Calculated properties

| compound | space group | system | theory | remark | result | experiment |
|---|---|---|---|---|---|---|
| SnGe₂SiO₈ | P3m1 | - | hybrid DFT (HSE06) | - | theoretical E_g 4.66 eV | - |
| Ge₃C | P3m1 | - | vdW-DF-C09 | - | polycrystalline transverse sound velocity 2.973 km s⁻¹; Θ_D (elastic) 378.4 K | - |
| MoTe₂ | - | ultrathin sheet | hybrid DFT (HSE06) | - | theoretical min. direct gap 1.573 eV | - |
| CeO₂ | P4₂/mnm | - | DFT (PBEsol) | - | wavenumber of the lowest-lying optical phonon at the Brillouin zone centre (negative if imaginary) 58.94 cm⁻¹; average electronic part of the relative permittivity 6.322; long-wavelength refractive index n_∞ averaged over polarisation directions 2.514; birefringence (n_e − n_o) 0.206 | CeO2 (Fm-3m): refractive index 2.18 (at 550 nm); CeO2 (fluorite, Fm-3m): electronic permittivity 5.31 |
| Y₃TaO₇ | Cmcm | lattice fixed to that of Sc₃TaO₇ | r2SCAN+rVV10 | - | hole conductivity effective mass (directional harmonic mean) 1.995 m_e | - |
| HfZrN2O | Cm | - | MACE-MPA-0 (machine-learned potential) | - | volume per atom 12.3 Å3/atom | - |
| TiS₂ | - | ultrathin sheet | DFT (PBE) | - | E_vac − E_VBM 5.75 eV | - |
| BaCaCu₂O₄ | Amm2 | - | MACE-MPA-0 (machine-learned potential) | without LO-TO splitting | top zone-centre optical mode 616 cm⁻¹ | - |